Simulation summary

Within DFT-r2SCAN, an O atom (neighbours Ga at 1.81 Å (which has 4 O), Ga at 1.87 Å (4 O), Ga at 1.92 Å (5 O)) in a-GaZnO (Ga:Zn = 2:1) (defect-free, melt-quenched sample 7) (remark: not checked against measurements; a learned potential made the glass) is found to have an O 1s XPS binding energy shift (initial-state approximation) referenced to the mean of all O sites in the defect-free film of -0.15 eV.
Within DFT-r2SCAN, an O atom (bonded to 1 In and 2 Ga; 3.89 Å from the defect) at interstitial H (charge +1; as a hydroxyl; nearest metals Ga at 2.4 Å, Ga at 2.6 Å, Ga at 2.7 Å, In at 2.8 Å and In at 2.9 Å) in a-InGaO (In:Ga = 1:5) (remark: not checked against measurements; a learned potential made the glass; without the cell's charged background, about 0.2 eV higher per unit of positive charge; with the core hole its sign may differ) is found to have an O 1s XPS binding energy shift (initial-state approximation) referenced to the mean of all O sites in the defect-free film of 0.08 eV and an O 1s binding energy shift without final-state effects, relative to the same atom in the absence of the defect of -0.04 eV.
Within DFT-r2SCAN, an O atom (bonded to 1 In and 2 Ga; 3.45 Å from the defect) at interstitial H (charge -1; as H on metal; nearest metals Ga at 1.7 Å, In at 1.9 Å, Ga at 3.0 Å, Ga at 3.3 Å and In at 3.3 Å) in a-InGaO (In:Ga = 1:2) (remark: not checked against measurements; a learned potential made the glass; usually not the lowest form at this charge; without the cell's charged background, about 0.2 eV higher per unit of positive charge; with the core hole its sign may differ) is found to have an O 1s XPS binding energy shift (initial-state approximation) referenced to the mean of all O sites in the defect-free film of -0.60 eV and an O 1s binding energy shift without final-state effects, relative to the same atom in the absence of the defect of -0.48 eV.
An O atom (bonded to 2 In and 2 Ga; to 1 In and 2 Ga without the defect; 3.30 Å from the defect) at an O vacancy with one H 2.8 Å away (charge -1; as H on metal; the missing O was bonded to 2 In and 2 Ga; the metals nearest to the vacant site are In at 1.8 Å, Ga at 1.9 Å, In at 2.2 Å, Ga at 2.5 Å and Ga at 3.6 Å) in a-InGaO (In:Ga = 2:1) was studied in DFT-r2SCAN (remark: not checked against measurements; a learned potential made the glass; metals trap two of the electrons, and in HSE06 such forms are almost never as stable as charge +1; includes a lasting rearrangement of the glass; without the cell's charged background, about 0.2 eV higher per unit of positive charge; with the core hole its sign may differ), where its O 1s XPS binding energy shift (initial-state approximation) referenced to the mean of all O sites in the defect-free film equals -0.15 eV and its O 1s binding energy shift without final-state effects, relative to the same atom in the absence of the defect equals -0.11 eV.
An O atom (neighbours In at 2.05 Å (which has 4 O), In at 2.20 Å (6 O), In at 2.45 Å (6 O), In at 2.49 Å (6 O); 2.19 Å from the defect) at an O vacancy (charge +2; the missing O was bonded to 2 In and 2 Zn; nearest metals In at 2.2 Å, Zn at 2.2 Å, In at 2.3 Å, Zn at 2.8 Å and Zn at 3.4 Å) in a-InZnO (In:Zn = 1:2) was studied in DFT-r2SCAN (remark: not checked against measurements; a learned potential made the glass; without the cell's charged background, about 0.2 eV higher per unit of positive charge; with the core hole its sign may differ), where its O 1s XPS binding energy shift (initial-state approximation) referenced to the mean of all O sites in the defect-free film equals 0.51 eV and its O 1s binding energy shift without final-state effects, relative to the same atom in the absence of the defect equals 0.60 eV.
Within DFT-r2SCAN, an O atom (bonded to 3 In; 3.83 Å from the defect) at an O vacancy holding one H (charge -1; as H on metal; the missing O was bonded to 3 In; nearest metals In at 1.7 Å, In at 1.9 Å, In at 2.3 Å, Zn at 3.0 Å and In at 3.8 Å) in amorphous In-Zn oxide (In:Zn = 5:1) (remark: not checked against measurements; a learned potential made the glass; it may ionize in a larger cell; metals trap two of the electrons, and in HSE06 such forms are almost never as stable as charge +1; without the cell's charged background, about 0.2 eV higher per unit of positive charge; with the core hole its sign may differ) is found to have an O 1s XPS binding energy shift (initial-state approximation) referenced to the mean of all O sites in the defect-free film of -0.55 eV and an O 1s binding energy shift without final-state effects, relative to the same atom in the absence of the defect of -0.04 eV.
An O atom (bonded to 4 Zn; 2.14 Å from the defect) at interstitial H (charge -1; as H on metal; nearest metals Zn at 1.5 Å, Zn at 1.8 Å, Zn at 2.1 Å, Zn at 2.7 Å and Zn at 3.1 Å) in amorphous In-Zn oxide (In:Zn = 1:3) was studied in DFT-r2SCAN (remark: not checked against measurements; a learned potential made the glass; usually not the lowest form at this charge; without the cell's charged background, about 0.2 eV higher per unit of positive charge; with the core hole its sign may differ), where its O 1s XPS binding energy shift (initial-state approximation) referenced to the mean of all O sites in the defect-free film equals 0.18 eV and its O 1s binding energy shift without final-state effects, relative to the same atom in the absence of the defect equals -0.42 eV.
An O atom (bonded to 1 In and 2 Zn; 2.85 Å from the defect) at an O vacancy (charge 0; the missing O was bonded to 4 Zn; nearest metals Zn at 1.6 Å, Zn at 1.8 Å, Zn at 1.9 Å, Zn at 2.6 Å and Ga at 3.5 Å) in amorphous InGaZnO_x (In/Ga/Zn molar ratio 1/3/6) was studied in DFT-r2SCAN (remark: not checked against measurements; a learned potential made the glass; with the core hole its sign may differ), where its O 1s XPS binding energy shift (initial-state approximation) referenced to the mean of all O sites in the defect-free film equals -0.62 eV and its O 1s binding energy shift without final-state effects, relative to the same atom in the absence of the defect equals 0.04 eV.
Within DFT-r2SCAN, an O atom (bonded to 2 Ga and 1 Zn; 2.56 Å from the defect) at an O vacancy holding one H (charge -1; as H on metal; the missing O was bonded to 3 Ga; nearest metals Ga at 1.9 Å, Ga at 2.0 Å, Ga at 2.5 Å, Ga at 2.9 Å and Zn at 3.0 Å) in a-GaZnO (Ga:Zn = 5:1) (remark: not checked against measurements; a learned potential made the glass; metals trap two of the electrons; includes a lasting rearrangement of the glass; without the cell's charged background, about 0.2 eV higher per unit of positive charge; with the core hole its sign may differ) is found to have an O 1s XPS binding energy shift (initial-state approximation) referenced to the mean of all O sites in the defect-free film of -0.42 eV and an O 1s binding energy shift without final-state effects, relative to the same atom in the absence of the defect of -0.14 eV.
Within DFT-r2SCAN, an O atom (bonded to 2 In and 1 Ga; 3.50 Å from the defect) at interstitial H (charge +1; as a hydroxyl; nearest metals Ga at 2.4 Å, Ga at 2.5 Å, Ga at 3.2 Å, Ga at 3.2 Å and In at 3.5 Å) in amorphous In-Ga-Zn oxide (In:Ga:Zn = 2:3:1) (remark: not checked against measurements; a learned potential made the glass; includes a lasting rearrangement of the glass; without the cell's charged background, about 0.2 eV higher per unit of positive charge; with the core hole its sign may differ) is found to have an O 1s XPS binding energy shift (initial-state approximation) referenced to the mean of all O sites in the defect-free film of 0.48 eV and an O 1s binding energy shift without final-state effects, relative to the same atom in the absence of the defect of 0.13 eV.
An O atom (bonded to 2 Ga and 1 Zn; 2.73 Å from the defect) at interstitial H (charge -1; as a hydroxyl; nearest metals Ga at 2.4 Å, In at 2.5 Å, Ga at 2.5 Å, Zn at 2.6 Å and Zn at 2.6 Å) in amorphous InGaZnO_x (In/Ga/Zn molar ratio 5/1/6) was studied in DFT-r2SCAN (remark: not checked against measurements; a learned potential made the glass; it may ionize in a larger cell; metals trap two of the electrons, and in HSE06 such forms are almost never as stable as charge +1; includes a lasting rearrangement of the glass; without the cell's charged background, about 0.2 eV higher per unit of positive charge; with the core hole its sign may differ), where its O 1s XPS binding energy shift (initial-state approximation) referenced to the mean of all O sites in the defect-free film equals 0.12 eV and its O 1s binding energy shift without final-state effects, relative to the same atom in the absence of the defect equals -0.28 eV.
Within DFT-r2SCAN, an O atom (neighbours Zn at 1.85 Å (which has 4 O), Zn at 1.91 Å (4 O), Zn at 1.94 Å (4 O); 3.01 Å from the defect) at an O vacancy holding one H (charge -1; as H on metal; the missing O was bonded to 2 In, 1 Ga and 1 Zn; nearest metals In at 2.0 Å, In at 2.2 Å, Zn at 2.5 Å, Ga at 3.0 Å and Zn at 3.1 Å) in amorphous InGaZnO_x (In/Ga/Zn molar ratio 2/1/3) (remark: not checked against measurements; a learned potential made the glass; metals trap two of the electrons, and in HSE06 such forms are almost never as stable as charge +1; without the cell's charged background, about 0.2 eV higher per unit of positive charge; with the core hole its sign may differ) is found to have an O 1s XPS binding energy shift (initial-state approximation) referenced to the mean of all O sites in the defect-free film of -0.59 eV and an O 1s binding energy shift without final-state effects, relative to the same atom in the absence of the defect of -0.46 eV.
Within DFT-r2SCAN, an O atom (bonded to 1 Ga and 3 Zn; 2.59 Å from the defect) at an O vacancy (charge +2; the missing O was bonded to 1 Ga and 2 Zn; nearest metals Zn at 2.0 Å, Zn at 2.7 Å, Ga at 2.7 Å, Zn at 2.8 Å and Zn at 3.0 Å) in a-GaZnO (Ga:Zn = 1:5) (remark: not checked against measurements; a learned potential made the glass; includes a lasting rearrangement of the glass; without the cell's charged background, about 0.2 eV higher per unit of positive charge; with the core hole its sign may differ) is found to have an O 1s XPS binding energy shift (initial-state approximation) referenced to the mean of all O sites in the defect-free film of 0.30 eV and an O 1s binding energy shift without final-state effects, relative to the same atom in the absence of the defect of 0.37 eV.
Within DFT-r2SCAN, an O atom (bonded to 4 In; 3.83 Å from the defect) at interstitial H (charge -1; as a hydroxyl; nearest metals Ga at 2.3 Å, In at 2.4 Å, Ga at 2.6 Å, In at 2.6 Å and In at 3.4 Å) in a-InGaO (In:Ga = 3:1) (remark: not checked against measurements; a learned potential made the glass; it may ionize in a larger cell; metals trap two of the electrons, and in HSE06 such forms are almost never as stable as charge +1; without the cell's charged background, about 0.2 eV higher per unit of positive charge; with the core hole its sign may differ) is found to have an O 1s XPS binding energy shift (initial-state approximation) referenced to the mean of all O sites in the defect-free film of 0.01 eV and an O 1s binding energy shift without final-state effects, relative to the same atom in the absence of the defect of 0.10 eV.
Within DFT-r2SCAN, an O atom (neighbours Ga at 1.84 Å (which has 4 O), In at 2.02 Å (6 O), In at 2.10 Å (6 O); 2.98 Å from the defect) at an O vacancy (charge 0; the missing O was bonded to 2 Ga and 1 Zn; nearest metals Ga at 1.5 Å, Ga at 1.7 Å, Zn at 2.1 Å, Ga at 3.2 Å and In at 3.5 Å) in amorphous InGaZnO_x (In/Ga/Zn molar ratio 10/1/1) (remark: not checked against measurements; a learned potential made the glass; it may ionize in a larger cell; with the core hole its sign may differ) is found to have an O 1s XPS binding energy shift (initial-state approximation) referenced to the mean of all O sites in the defect-free film of -0.58 eV and an O 1s binding energy shift without final-state effects, relative to the same atom in the absence of the defect of -0.55 eV.
An O atom (bonded to 2 Ga and 1 Zn; 3.68 Å from the defect) at interstitial H (charge -1; as a hydroxyl; nearest metals Zn at 2.3 Å, Zn at 2.4 Å, Zn at 2.4 Å, Zn at 2.7 Å and Ga at 2.9 Å) in amorphous Ga-Zn oxide (Ga:Zn = 1:2) was studied in DFT-r2SCAN (remark: not checked against measurements; a learned potential made the glass; it may ionize in a larger cell; metals trap two of the electrons, and in HSE06 such forms are almost never as stable as charge +1; includes a lasting rearrangement of the glass; without the cell's charged background, about 0.2 eV higher per unit of positive charge; with the core hole its sign may differ), where its O 1s XPS binding energy shift (initial-state approximation) referenced to the mean of all O sites in the defect-free film equals -0.04 eV and its O 1s binding energy shift without final-state effects, relative to the same atom in the absence of the defect equals -0.07 eV.